Relaxed structures from a DFT study of the reaction O-H* + Ti(NMe2)4 → O-Ti(NMe2)3* + HNMe2 (first ligand exchange) on AlN(10-10), with one OH on each top Al and one H on each top N

They can include metastable forms and reference structures, such as a clean host or a free molecule. Learned potentials proposed many of the starting structures, and made any amorphous part.

A slab (Al48C8H48N52O12Ti), relaxed in r2SCAN+rVV10 with the first 66 atoms held:
169
Lattice="10.556 0 0 -4.6852 8.7729 0 0 0 32.5" pbc="T T F"
H 3.759 1.331 6
H 6.495 2.793 6.001
H -1.322 4.256 6
H 1.415 5.717 6.001
H 4.154 7.18 6
H -3.665 8.642 6.001
O 1.744 0.235 6.521
O 4.482 1.697 6.521
O 7.219 3.159 6.521
O -0.599 4.622 6.521
O 2.139 6.083 6.521
O 4.877 7.546 6.521
H 8.129 1.276 7.295
H 0.311 2.738 7.295
H 3.049 4.2 7.295
H 5.787 5.662 7.295
H -2.032 7.125 7.295
H 0.706 8.587 7.295
Al 1.382 0.71 8.15
N 8.305 0.917 8.241
Al 4.12 2.172 8.15
N 0.487 2.38 8.241
Al 6.857 3.634 8.15
N 3.225 3.842 8.241
Al -0.961 5.096 8.15
N 5.963 5.304 8.241
Al 1.777 6.558 8.15
N -1.856 6.766 8.241
Al 4.515 8.021 8.15
N 0.882 8.228 8.241
Al 6.636 0.75 9.088
N 3.014 0.944 9.072
Al -1.182 2.212 9.088
N 5.751 2.406 9.072
Al 1.556 3.675 9.088
N 8.489 3.868 9.072
Al 4.293 5.137 9.088
N 0.671 5.33 9.072
Al -3.525 6.599 9.088
N 3.409 6.792 9.072
Al -0.787 8.061 9.088
N -4.409 8.254 9.072
Al 0 -0.001 10.861
N 6.924 0.212 10.868
Al 2.738 1.462 10.861
N -0.894 1.675 10.868
Al 5.475 2.924 10.861
N 1.844 3.137 10.868
Al -2.343 4.386 10.861
N 4.582 4.599 10.868
Al 0.395 5.848 10.861
N -3.237 6.061 10.868
Al 3.133 7.31 10.861
N -0.499 7.523 10.868
Al 5.278 0.001 11.768
N 1.645 0.212 11.762
Al 8.015 1.463 11.768
N 4.383 1.675 11.762
Al 0.197 2.925 11.768
N 7.121 3.137 11.762
Al 2.935 4.387 11.768
N -0.697 4.599 11.762
Al 5.673 5.849 11.768
N 2.041 6.061 11.762
Al -2.145 7.311 11.768
N 4.778 7.523 11.762
Al 4.108 2.194 13.549
Al 4.501 8.041 13.55
Al 1.367 0.73 13.551
N 8.295 0.945 13.556
N 0.472 2.405 13.558
Al 6.846 3.657 13.555
N 3.212 3.868 13.553
Al -0.976 5.119 13.554
N 5.955 5.332 13.561
Al 1.762 6.579 13.552
N -1.871 6.791 13.561
N 0.869 8.253 13.557
N 3.017 0.942 14.443
N 5.754 2.404 14.449
N 3.409 6.791 14.447
N 6.146 8.251 14.449
Al 6.648 0.731 14.453
Al -1.174 2.197 14.461
Al 1.566 3.657 14.453
N -2.066 3.874 14.465
Al 4.304 5.117 14.453
N 0.669 5.329 14.455
Al -3.512 6.578 14.474
Al -0.777 8.039 14.457
Al 10.536 0.02 16.222
N 6.928 0.212 16.237
Al 2.729 1.487 16.217
N 9.655 1.678 16.249
Al 5.465 2.945 16.228
N 1.844 3.14 16.236
N 4.581 4.596 16.23
Al 0.385 5.865 16.237
Al 3.124 7.327 16.227
N -0.503 7.519 16.247
Al -2.352 4.408 16.252
N -3.23 6.067 16.281
N 1.649 0.201 17.047
N 4.399 1.644 17.072
N 7.131 3.112 17.085
N -0.678 4.574 17.11
N 2.059 6.031 17.074
N 4.793 7.495 17.073
Al 0.608 8.75 17.148
Al 8.018 1.441 17.169
Al 0.218 2.892 17.164
Al 2.951 4.361 17.162
Al 5.671 5.813 17.186
Al -2.139 7.319 17.185
H 1.451 0.576 17.983
H 4.19 1.991 18.017
H 6.918 3.466 18.028
H 1.865 6.38 18.02
H 4.59 7.846 18.016
H -0.852 4.902 18.067
O 8.182 0.857 18.796
O 0.463 2.27 18.768
O 3.151 3.789 18.789
O 5.801 5.173 18.777
O 0.819 8.134 18.758
O -1.822 7.032 18.885
H -0.937 7.376 19.127
H 3.92 4.168 19.238
H 8.883 1.229 19.341
H 1.162 2.67 19.297
H 1.482 8.544 19.324
H 6.179 5.679 19.552
H -1.621 3.429 19.669
H -4.139 8.345 19.72
H 2.463 0.608 19.891
H 0.719 4.735 19.904
H 4.832 7.634 20.086
H 4.1 1.22 20.17
C 5.828 7.857 20.5
C 3.216 0.781 20.661
C -1.822 3.83 20.673
H 7.653 3.977 20.76
C 0.316 4.958 20.905
N -1.12 5.064 20.916
N 6.475 6.645 20.966
H 0.768 5.9 21.228
H 2.821 1.552 21.345
Ti -2.109 6.653 21.27
H 5.669 8.596 21.304
H -1.528 3.041 21.386
H 4.658 5.653 21.373
N -1.137 8.334 21.356
H 0.675 4.159 21.574
H 5.535 0.104 21.813
C 5.592 5.939 21.882
H 6.066 5.03 22.255
C -0.084 8.574 22.316
H 5.316 6.555 22.749
H 0.121 7.677 22.901
H 4.341 0.612 23.015
N -2.166 6.367 23.173
H -1.198 4.527 23.366
H -3.173 8.202 23.367
C -1.665 5.29 23.987
C -2.765 7.401 23.989
H -2.467 4.816 24.575
H -3.582 7.005 24.611
H -0.917 5.648 24.714
H -2.03 7.852 24.674

A slab (Al48C8H48N52O12Ti), relaxed in r2SCAN+rVV10 with the first 66 atoms held:
169
Lattice="10.556 0 0 -4.6852 8.7729 0 0 0 32.5" pbc="T T F"
H 3.759 1.331 6
H 6.495 2.793 6.001
H -1.322 4.256 6
H 1.415 5.717 6.001
H 4.154 7.18 6
H -3.665 8.642 6.001
O 1.744 0.235 6.521
O 4.482 1.697 6.521
O 7.219 3.159 6.521
O -0.599 4.622 6.521
O 2.139 6.083 6.521
O 4.877 7.546 6.521
H 8.129 1.276 7.295
H 0.311 2.738 7.295
H 3.049 4.2 7.295
H 5.787 5.662 7.295
H -2.032 7.125 7.295
H 0.706 8.587 7.295
Al 1.382 0.71 8.15
N 8.305 0.917 8.241
Al 4.12 2.172 8.15
N 0.487 2.38 8.241
Al 6.857 3.634 8.15
N 3.225 3.842 8.241
Al -0.961 5.096 8.15
N 5.963 5.304 8.241
Al 1.777 6.558 8.15
N -1.856 6.766 8.241
Al 4.515 8.021 8.15
N 0.882 8.228 8.241
Al 6.636 0.75 9.088
N 3.014 0.944 9.072
Al -1.182 2.212 9.088
N 5.751 2.406 9.072
Al 1.556 3.675 9.088
N 8.489 3.868 9.072
Al 4.293 5.137 9.088
N 0.671 5.33 9.072
Al -3.525 6.599 9.088
N 3.409 6.792 9.072
Al -0.787 8.061 9.088
N -4.409 8.254 9.072
Al 0 -0.001 10.861
N 6.924 0.212 10.868
Al 2.738 1.462 10.861
N -0.894 1.675 10.868
Al 5.475 2.924 10.861
N 1.844 3.137 10.868
Al -2.343 4.386 10.861
N 4.582 4.599 10.868
Al 0.395 5.848 10.861
N -3.237 6.061 10.868
Al 3.133 7.31 10.861
N -0.499 7.523 10.868
Al 5.278 0.001 11.768
N 1.645 0.212 11.762
Al 8.015 1.463 11.768
N 4.383 1.675 11.762
Al 0.197 2.925 11.768
N 7.121 3.137 11.762
Al 2.935 4.387 11.768
N -0.697 4.599 11.762
Al 5.673 5.849 11.768
N 2.041 6.061 11.762
Al -2.145 7.311 11.768
N 4.778 7.523 11.762
Al 1.764 6.582 13.548
Al 1.367 0.729 13.554
N 8.296 0.944 13.556
Al 4.104 2.193 13.552
N 0.473 2.404 13.557
Al 6.843 3.657 13.55
N 3.212 3.866 13.553
Al -0.975 5.117 13.551
N 5.954 5.334 13.561
N -1.872 6.791 13.562
Al 4.505 8.042 13.554
N 0.868 8.255 13.556
N 5.752 2.404 14.446
N 0.675 5.329 14.442
N 3.41 6.794 14.447
Al 6.649 0.732 14.452
N 3.012 0.942 14.455
Al -1.171 2.191 14.461
Al 1.568 3.653 14.455
N 8.488 3.867 14.45
Al 4.302 5.119 14.452
Al -3.512 6.579 14.478
Al -0.779 8.042 14.457
N -4.406 8.253 14.464
Al -0.005 0.015 16.248
N 6.93 0.213 16.235
Al 2.725 1.475 16.238
Al 5.46 2.952 16.222
N 1.841 3.129 16.24
Al 8.198 4.406 16.227
N 4.574 4.601 16.229
Al 0.388 5.874 16.215
Al 3.125 7.329 16.228
N -0.498 7.528 16.241
N -0.891 1.671 16.251
N -3.237 6.064 16.283
N -0.683 4.581 17.048
N 1.669 0.174 17.11
N 4.399 1.655 17.071
N 7.133 3.11 17.066
N 2.055 6.033 17.067
N 4.789 7.499 17.085
Al 0.608 8.763 17.144
Al 8.022 1.44 17.164
Al 0.203 2.915 17.155
Al 2.944 4.359 17.162
Al 5.665 5.817 17.191
Al -2.113 7.275 17.204
H 4.206 1.996 18.021
H 6.924 3.453 18.011
H -0.863 4.94 17.993
H 1.856 6.369 18.016
H 4.584 7.832 18.035
H 1.477 0.531 18.053
O 8.176 0.873 18.799
O 0.366 2.418 18.804
O 3.135 3.8 18.794
O 5.723 5.205 18.788
O -1.688 6.735 18.828
O 0.794 8.204 18.773
H -0.854 7.156 19.123
H 3.894 4.205 19.24
H 1.08 2.81 19.32
H 1.492 8.594 19.311
H 8.839 1.298 19.353
H 6.343 5.362 19.55
H -1.911 4.055 19.724
H 0.113 0.143 19.767
H 2.519 1.286 19.914
H -0.002 4.954 19.932
H 7.169 3.152 20.109
H 1.439 5.966 20.124
C 7.922 3.845 20.516
C 0.585 5.52 20.657
C -4.338 8.516 20.764
C 2.506 0.841 20.92
H 5.719 7.547 20.862
N 7.296 5.064 20.993
N -2.919 8.38 20.971
H 3.547 0.672 21.206
H 8.453 3.295 21.311
N -0.21 6.524 21.318
Ti -2.145 6.678 21.311
H 5.443 4.14 21.394
H 1.008 4.791 21.37
H -0.11 0.436 21.491
H 2.083 1.603 21.597
H 1.376 7.867 21.687
C 6.213 4.734 21.908
C 0.605 7.295 22.23
H 5.742 5.638 22.294
H 6.564 4.145 22.767
H -0.003 8 22.799
H 1.134 6.649 22.949
N -2.368 6.771 23.218
H -1.406 4.907 23.362
H -3.344 8.602 23.453
C -1.825 5.685 24.006
C -2.957 7.782 24.057
H -2.594 5.22 24.641
H -1.022 6.033 24.675
H -3.785 7.377 24.662
H -2.224 8.195 24.769

A slab (Al48C8H48N52O12Ti), relaxed in r2SCAN+rVV10 with the first 66 atoms held:
169
Lattice="10.556 0 0 -4.6852 8.7729 0 0 0 32.5" pbc="T T F"
H 3.759 1.331 6
H 6.495 2.793 6.001
H -1.322 4.256 6
H 1.415 5.717 6.001
H 4.154 7.18 6
H -3.665 8.642 6.001
O 1.744 0.235 6.521
O 4.482 1.697 6.521
O 7.219 3.159 6.521
O -0.599 4.622 6.521
O 2.139 6.083 6.521
O 4.877 7.546 6.521
H 8.129 1.276 7.295
H 0.311 2.738 7.295
H 3.049 4.2 7.295
H 5.787 5.662 7.295
H -2.032 7.125 7.295
H 0.706 8.587 7.295
Al 1.382 0.71 8.15
N 8.305 0.917 8.241
Al 4.12 2.172 8.15
N 0.487 2.38 8.241
Al 6.857 3.634 8.15
N 3.225 3.842 8.241
Al -0.961 5.096 8.15
N 5.963 5.304 8.241
Al 1.777 6.558 8.15
N -1.856 6.766 8.241
Al 4.515 8.021 8.15
N 0.882 8.228 8.241
Al 6.636 0.75 9.088
N 3.014 0.944 9.072
Al -1.182 2.212 9.088
N 5.751 2.406 9.072
Al 1.556 3.675 9.088
N 8.489 3.868 9.072
Al 4.293 5.137 9.088
N 0.671 5.33 9.072
Al -3.525 6.599 9.088
N 3.409 6.792 9.072
Al -0.787 8.061 9.088
N -4.409 8.254 9.072
Al 0 -0.001 10.861
N 6.924 0.212 10.868
Al 2.738 1.462 10.861
N -0.894 1.675 10.868
Al 5.475 2.924 10.861
N 1.844 3.137 10.868
Al -2.343 4.386 10.861
N 4.582 4.599 10.868
Al 0.395 5.848 10.861
N -3.237 6.061 10.868
Al 3.133 7.31 10.861
N -0.499 7.523 10.868
Al 5.278 0.001 11.768
N 1.645 0.212 11.762
Al 8.015 1.463 11.768
N 4.383 1.675 11.762
Al 0.197 2.925 11.768
N 7.121 3.137 11.762
Al 2.935 4.387 11.768
N -0.697 4.599 11.762
Al 5.673 5.849 11.768
N 2.041 6.061 11.762
Al -2.145 7.311 11.768
N 4.778 7.523 11.762
Al 4.108 2.196 13.548
Al 1.367 0.73 13.551
N 8.294 0.946 13.56
N 0.471 2.405 13.56
Al 6.847 3.655 13.556
N 3.214 3.869 13.551
Al -0.977 5.117 13.555
N 5.955 5.33 13.558
Al 1.763 6.58 13.552
N -1.871 6.79 13.559
Al 4.499 8.042 13.55
N 0.87 8.252 13.553
N 3.019 0.941 14.441
Al 1.568 3.659 14.448
N 3.409 6.79 14.448
N 6.145 8.252 14.448
Al 6.645 0.729 14.455
Al 9.383 2.194 14.472
N 5.753 2.405 14.451
N -2.065 3.871 14.467
Al 4.307 5.117 14.453
N 0.669 5.33 14.455
Al 7.042 6.576 14.467
Al -0.773 8.04 14.453
Al 10.533 0.019 16.223
N 6.913 0.207 16.236
Al 2.73 1.489 16.213
Al 5.467 2.941 16.232
N 1.855 3.147 16.224
N 4.588 4.597 16.232
Al 0.385 5.864 16.238
Al 3.122 7.331 16.228
N -0.501 7.52 16.241
N 9.656 1.677 16.27
Al -2.351 4.4 16.255
N -3.234 6.061 16.269
N 1.649 0.199 17.044
N 4.394 1.644 17.079
N 7.132 3.108 17.09
N -0.676 4.568 17.113
N 2.057 6.036 17.079
Al -2.146 7.319 17.145
N 4.793 7.495 17.074
Al 8.014 1.43 17.187
Al 0.236 2.893 17.173
Al 2.955 4.367 17.153
Al 5.674 5.818 17.186
Al 0.606 8.75 17.175
H 1.448 0.589 17.974
H 4.187 2.005 18.018
H 6.929 3.458 18.035
H 1.882 6.381 18.031
H 4.599 7.87 18.012
H -0.851 4.874 18.077
O 8.242 0.858 18.801
O 0.64 2.338 18.762
O 3.19 3.822 18.788
O 5.83 5.203 18.789
O -1.773 6.998 18.835
O 0.929 8.192 18.786
H -0.822 7.181 18.932
H 7.475 0.41 19.18
H 1.417 2.742 19.171
H 3.964 4.215 19.218
H 6.279 5.703 19.52
H 0.396 8.288 19.626
H 2.727 0.69 19.709
H -3.983 8.433 19.716
H -1.258 3.193 20
H 0.907 4.588 20.071
H 5.026 7.672 20.112
H 4.145 1.595 20.262
C 6.026 7.912 20.503
C 3.381 0.861 20.566
H 7.833 3.959 20.654
C -1.652 3.811 20.816
N -0.975 5.089 20.906
N 6.721 6.711 20.934
C 0.465 4.992 20.99
N -0.692 8.391 21.01
Ti -1.862 6.74 21.143
H 0.907 5.978 21.157
H 5.867 8.634 21.32
H 2.781 1.352 21.351
H 4.965 5.667 21.453
H 5.782 0.525 21.675
H -1.525 3.222 21.739
H 0.783 4.334 21.814
C 5.912 5.994 21.908
C 0.272 8.679 22.063
H 6.435 5.107 22.27
H 0.7 7.759 22.463
H 5.66 6.617 22.777
H 4.507 0.457 22.9
H -2.852 8.539 23.05
N -1.865 6.681 23.065
H -0.922 4.859 23.453
C -2.476 7.793 23.758
C -1.37 5.694 23.988
H -3.324 7.47 24.38
H -1.765 8.299 24.427
H -2.175 5.299 24.629
H -0.61 6.117 24.666

A slab (Al48C8H48N52O12Ti), relaxed in r2SCAN+rVV10 with the first 66 atoms held:
169
Lattice="10.556 0 0 -4.6852 8.7729 0 0 0 32.5" pbc="T T F"
H 3.759 1.331 6
H 6.495 2.793 6.001
H -1.322 4.256 6
H 1.415 5.717 6.001
H 4.154 7.18 6
H -3.665 8.642 6.001
O 1.744 0.235 6.521
O 4.482 1.697 6.521
O 7.219 3.159 6.521
O -0.599 4.622 6.521
O 2.139 6.083 6.521
O 4.877 7.546 6.521
H 8.129 1.276 7.295
H 0.311 2.738 7.295
H 3.048 4.2 7.295
H 5.787 5.662 7.295
H -2.032 7.125 7.295
H 0.706 8.587 7.295
Al 1.382 0.71 8.15
N 8.305 0.917 8.241
Al 4.12 2.172 8.15
N 0.487 2.38 8.241
Al 6.857 3.634 8.15
N 3.225 3.842 8.241
Al -0.961 5.096 8.15
N 5.963 5.304 8.241
Al 1.777 6.558 8.15
N -1.856 6.766 8.241
Al 4.515 8.02 8.15
N 0.882 8.228 8.241
Al 6.636 0.75 9.088
N 3.014 0.944 9.072
Al -1.182 2.212 9.088
N 5.751 2.406 9.072
Al 1.556 3.675 9.088
N 8.489 3.868 9.072
Al 4.293 5.137 9.088
N 0.671 5.33 9.072
Al -3.525 6.599 9.088
N 3.409 6.792 9.072
Al -0.787 8.061 9.088
N -4.409 8.254 9.072
N 6.924 0.212 10.868
Al 2.738 1.462 10.861
N -0.894 1.675 10.868
Al 5.475 2.924 10.861
N 1.844 3.137 10.868
Al -2.343 4.386 10.861
N 4.582 4.599 10.868
Al 0.395 5.848 10.861
N -3.237 6.061 10.868
Al 3.133 7.31 10.861
N -0.499 7.523 10.868
Al -4.685 8.772 10.861
Al 5.278 0 11.768
N 1.645 0.212 11.762
Al 8.015 1.463 11.768
N 4.383 1.674 11.762
Al 0.197 2.925 11.768
N 7.121 3.137 11.762
Al 2.935 4.387 11.768
N -0.697 4.599 11.762
Al 5.673 5.849 11.768
N 2.041 6.061 11.762
Al -2.145 7.311 11.768
N 4.778 7.523 11.762
Al 1.369 0.731 13.553
N 8.295 0.944 13.555
Al 4.105 2.192 13.551
N 0.477 2.406 13.557
Al 6.844 3.656 13.551
N 3.21 3.867 13.557
Al -0.974 5.119 13.553
N 5.949 5.329 13.554
Al 1.764 6.58 13.554
N -1.867 6.794 13.56
Al 4.501 8.043 13.552
N 0.869 8.253 13.559
N 5.752 2.404 14.447
N -2.064 3.866 14.449
Al 6.649 0.731 14.453
N 3.014 0.942 14.455
Al -1.168 2.193 14.456
Al 1.566 3.656 14.46
Al 4.303 5.117 14.455
N 0.672 5.332 14.456
Al 7.039 6.579 14.456
N 3.411 6.792 14.453
Al -0.774 8.041 14.467
N -4.409 8.254 14.453
Al -0.008 0.016 16.234
N 6.936 0.215 16.237
Al 2.728 1.483 16.234
N -0.888 1.675 16.245
Al 5.46 2.946 16.223
N 1.84 3.137 16.249
Al -2.355 4.412 16.226
N 4.574 4.599 16.238
Al 0.384 5.87 16.239
N 7.311 6.06 16.237
Al 3.127 7.328 16.234
N -0.496 7.528 16.263
N 1.661 0.19 17.084
N 4.4 1.649 17.078
N 7.133 3.113 17.063
N -0.686 4.576 17.079
N 2.056 6.037 17.084
N 4.8 7.492 17.09
Al 8.027 1.449 17.15
Al 0.204 2.907 17.168
Al 2.943 4.363 17.168
Al 5.686 5.812 17.178
Al -2.145 7.285 17.176
Al 0.619 8.754 17.175
H 1.462 0.536 18.03
H 4.204 2.002 18.023
H 6.923 3.455 18.008
H -0.896 4.932 18.021
H 1.863 6.39 18.029
H 4.607 7.836 18.037
O 8.252 0.943 18.801
O 0.4 2.366 18.814
O 3.133 3.795 18.803
O 5.769 5.152 18.779
O -2.008 6.63 18.75
O 0.96 8.269 18.804
H 3.904 4.171 19.249
H 1.722 8.702 19.212
H 8.99 1.36 19.264
H 1.129 2.773 19.299
H 6.415 5.453 19.438
H -1.871 7.061 19.615
H 8.183 3.698 19.941
H 3.584 0.53 19.967
H 1.839 0.639 20.31
H 3.927 7.8 20.288
H -1.274 4.966 20.498
C 2.818 0.435 20.75
H 4.415 6.16 20.745
C -2.075 4.299 20.815
H 5.847 3.602 21.054
C 4.31 7.181 21.112
H 0.241 7.581 21.116
H 10.025 0.972 21.165
N -1.835 7.879 21.334
N 7.366 5.046 21.35
H 3.024 1.217 21.497
H -1.674 3.592 21.559
N 5.579 7.682 21.593
C 6.324 4.175 21.863
H 3.55 7.196 21.907
C -0.528 7.579 21.899
C 10.202 0.295 22.012
Ti -3.328 6.842 22.01
H 5.54 4.756 22.362
H -0.528 6.59 22.367
H 0.589 0.605 22.477
H 6.722 3.459 22.597
H 9.401 0.458 22.748
H -0.243 8.312 22.667
H -1.787 5.105 23.74
N -3.179 6.67 23.923
C -2.273 5.708 24.51
H 5.965 8.116 24.492
C -3.886 7.414 24.938
H -1.484 6.197 25.102
H 7.752 5.02 25.186
H 6.1 6.745 25.602
H -3.196 7.987 25.578

A slab (Al48H24N48O12), relaxed in r2SCAN+rVV10 with the first 66 atoms held:
132
Lattice="10.556 0 0 -4.6852 8.7729 0 0 0 32.5" pbc="T T F"
H 3.759 1.331 6
H 6.495 2.793 6.001
H -1.322 4.256 6
H 1.415 5.717 6.001
H 4.154 7.18 6
H -3.665 8.642 6.001
O 1.744 0.235 6.521
O 4.482 1.697 6.521
O 7.219 3.159 6.521
O -0.599 4.622 6.521
O 2.139 6.083 6.521
O 4.877 7.546 6.521
H 8.129 1.276 7.295
H 0.311 2.738 7.295
H 3.048 4.2 7.295
H 5.787 5.662 7.295
H -2.032 7.125 7.295
H 0.706 8.587 7.295
Al 1.382 0.71 8.15
N 8.305 0.917 8.241
Al 4.12 2.172 8.15
N 0.487 2.38 8.241
Al 6.857 3.634 8.15
N 3.225 3.842 8.241
Al -0.961 5.096 8.15
N 5.963 5.304 8.241
Al 1.777 6.558 8.15
N -1.856 6.766 8.241
Al 4.515 8.02 8.15
N 0.882 8.228 8.241
Al 6.636 0.75 9.088
N 3.014 0.944 9.072
Al -1.182 2.212 9.088
N 5.751 2.406 9.072
Al 1.556 3.675 9.088
N 8.489 3.868 9.072
Al 4.293 5.137 9.088
N 0.671 5.33 9.072
Al -3.525 6.599 9.088
N 3.409 6.792 9.072
Al -0.787 8.061 9.088
N -4.409 8.254 9.072
N 6.924 0.212 10.868
Al 2.738 1.462 10.861
N -0.894 1.675 10.868
Al 5.475 2.924 10.861
N 1.844 3.137 10.868
Al -2.343 4.386 10.861
N 4.582 4.599 10.868
Al 0.395 5.848 10.861
N -3.237 6.061 10.868
Al 3.133 7.31 10.861
N -0.499 7.523 10.868
Al -4.685 8.772 10.861
Al 5.278 0 11.768
N 1.645 0.212 11.762
Al 8.015 1.463 11.768
N 4.383 1.674 11.762
Al 0.197 2.925 11.768
N 7.121 3.137 11.762
Al 2.935 4.387 11.768
N -0.697 4.599 11.762
Al 5.673 5.849 11.768
N 2.041 6.061 11.762
Al -2.145 7.311 11.768
N 4.778 7.523 11.762
Al 1.369 0.732 13.552
N 8.29 0.942 13.554
Al 4.105 2.193 13.552
N 0.477 2.408 13.56
Al 6.844 3.656 13.55
N 3.209 3.867 13.56
Al -0.971 5.118 13.554
N 5.951 5.33 13.553
Al 1.762 6.578 13.554
N -1.864 6.793 13.558
Al 4.501 8.043 13.551
N 0.867 8.252 13.558
N 5.753 2.403 14.448
N -2.066 3.868 14.448
N -4.407 8.252 14.447
Al 6.645 0.728 14.455
N 3.014 0.944 14.456
Al 9.383 2.193 14.451
Al 1.568 3.654 14.474
Al 4.304 5.12 14.451
N 0.673 5.33 14.463
Al -3.512 6.579 14.453
N 3.407 6.793 14.453
Al -0.775 8.041 14.463
Al -0.01 0.023 16.226
N 6.915 0.206 16.244
Al 2.724 1.484 16.236
N 9.652 1.671 16.228
Al 5.462 2.95 16.224
Al -2.351 4.403 16.228
N 4.587 4.607 16.227
Al 0.386 5.863 16.246
N -3.231 6.061 16.237
Al 3.123 7.328 16.235
N 1.843 3.14 16.273
N -0.495 7.524 16.26
N 1.66 0.186 17.079
N 4.394 1.659 17.082
N 7.133 3.108 17.073
N -0.685 4.566 17.084
N 2.055 6.04 17.101
N 4.796 7.498 17.073
Al 8.027 1.438 17.154
Al 0.199 2.887 17.184
Al 2.965 4.366 17.186
Al 5.688 5.826 17.154
Al -2.141 7.288 17.165
Al 0.599 8.769 17.168
H 1.454 0.558 18.016
H 4.184 2.061 18.007
H 6.94 3.458 18.019
H -0.887 4.898 18.033
H 4.626 7.849 18.022
H 1.89 6.356 18.062
O 8.366 0.948 18.787
O 0.432 2.3 18.786
O 3.348 3.85 18.785
O 5.913 5.277 18.786
O -1.999 6.692 18.793
O 0.905 8.294 18.821
H -0.331 1.909 19.228
H 4.102 4.282 19.206
H 7.651 0.515 19.264
H 6.646 5.677 19.271
H -1.318 7.031 19.376
H 0.533 8.767 19.565

A slab (Al48C6H41N51O12Ti), relaxed in r2SCAN+rVV10 with the first 66 atoms held:
159
Lattice="10.556 0 0 -4.6852 8.7729 0 0 0 32.5" pbc="T T F"
H 3.759 1.331 6
H 6.495 2.793 6.001
H -1.322 4.256 6
H 1.415 5.717 6.001
H 4.154 7.18 6
H -3.665 8.642 6.001
O 1.744 0.235 6.521
O 4.482 1.697 6.521
O 7.219 3.159 6.521
O -0.599 4.622 6.521
O 2.139 6.083 6.521
O 4.877 7.546 6.521
H 8.129 1.276 7.295
H 0.311 2.738 7.295
H 3.049 4.2 7.295
H 5.787 5.662 7.295
H -2.032 7.125 7.295
H 0.706 8.587 7.295
Al 1.382 0.71 8.15
N 8.305 0.917 8.241
Al 4.12 2.172 8.15
N 0.487 2.38 8.241
Al 6.857 3.634 8.15
N 3.225 3.842 8.241
Al -0.961 5.096 8.15
N 5.963 5.304 8.241
Al 1.777 6.558 8.15
N -1.856 6.766 8.241
Al 4.515 8.021 8.15
N 0.882 8.228 8.241
Al 6.636 0.75 9.088
N 3.014 0.944 9.072
Al -1.182 2.212 9.088
N 5.751 2.406 9.072
Al 1.556 3.675 9.088
N 8.489 3.868 9.072
Al 4.293 5.137 9.088
N 0.671 5.33 9.072
Al -3.525 6.599 9.088
N 3.409 6.792 9.072
Al -0.787 8.061 9.088
N -4.409 8.254 9.072
Al 0 -0.001 10.861
N 6.924 0.212 10.868
Al 2.738 1.462 10.861
N -0.894 1.675 10.868
Al 5.475 2.924 10.861
N 1.844 3.137 10.868
Al -2.343 4.386 10.861
N 4.582 4.599 10.868
Al 0.395 5.848 10.861
N -3.237 6.061 10.868
Al 3.133 7.31 10.861
N -0.499 7.523 10.868
Al 5.278 0.001 11.768
N 1.645 0.212 11.762
Al 8.015 1.463 11.768
N 4.383 1.675 11.762
Al 0.197 2.925 11.768
N 7.121 3.137 11.762
Al 2.935 4.387 11.768
N -0.697 4.599 11.762
Al 5.673 5.849 11.768
N 2.041 6.061 11.762
Al -2.145 7.311 11.768
N 4.778 7.523 11.762
Al 1.367 0.731 13.553
N 8.295 0.944 13.556
Al 4.106 2.195 13.552
N 0.472 2.404 13.558
Al 6.844 3.657 13.555
N 3.212 3.868 13.558
Al -0.975 5.117 13.553
N 5.954 5.332 13.561
Al 1.763 6.578 13.551
N -1.87 6.791 13.556
Al 4.503 8.042 13.552
N 0.872 8.254 13.552
N 3.013 0.946 14.45
N 0.672 5.326 14.449
N 3.411 6.79 14.448
Al -0.777 8.044 14.445
Al 6.648 0.732 14.45
Al 9.383 2.194 14.46
N 5.752 2.405 14.455
Al 1.565 3.652 14.459
N -2.067 3.87 14.461
Al 4.306 5.116 14.456
Al -3.509 6.579 14.471
N 6.148 8.252 14.456
Al -0.011 0.021 16.236
N 6.926 0.212 16.234
Al 2.725 1.481 16.233
N 9.654 1.674 16.247
Al 5.462 2.942 16.239
N 1.836 3.134 16.249
Al -2.351 4.408 16.246
N 4.584 4.598 16.241
Al 0.383 5.869 16.226
Al 3.124 7.328 16.226
N -0.492 7.525 16.217
N -3.227 6.067 16.271
N 1.656 0.191 17.075
N 4.395 1.643 17.082
N 7.135 3.109 17.088
N -0.679 4.579 17.093
N 2.054 6.036 17.066
N 4.793 7.495 17.081
Al 0.597 8.748 17.131
Al 8.02 1.436 17.161
Al 0.201 2.898 17.175
Al 2.943 4.366 17.157
Al 5.682 5.823 17.172
Al -2.108 7.308 17.186
H 1.479 0.536 18.025
H 4.195 1.935 18.048
H 6.928 3.445 18.036
H -0.852 4.935 18.04
H 1.857 6.355 18.021
H 4.584 7.84 18.026
O 8.171 0.828 18.788
O 0.326 2.28 18.792
O 3.12 3.841 18.795
O 5.812 5.211 18.791
O -1.69 6.95 18.808
O 0.912 8.206 18.766
H 1.754 8.533 19.12
H 8.875 1.212 19.325
H 3.854 4.233 19.283
H 0.994 2.643 19.382
H 6.391 5.618 19.44
H 4.901 2.581 20.264
H -3.712 7.379 20.307
Ti -0.744 7.587 20.282
H 5.955 1.177 20.425
H 1.203 4.534 20.43
H 2.74 6.493 20.479
N 3.886 0.75 20.603
C 5.029 1.62 20.789
H 1.802 0.83 20.926
H 2.612 2.403 20.856
H -0.512 4.777 20.852
N 0.679 6.499 20.99
C 0.511 5.066 21.102
C 2.714 1.362 21.2
C 2.041 6.902 21.232
H 2.142 7.99 21.23
C -3.502 7.089 21.34
H 6.58 6.111 21.538
N -2.083 7.053 21.58
H 5.18 1.864 21.853
H -4.018 7.813 21.992
H 0.718 4.711 22.124
H 2.393 6.548 22.213
H 2.77 1.387 22.301
C -1.809 6.762 22.97
H -0.735 6.703 23.141
H -2.263 5.806 23.275
H -2.221 7.536 23.636
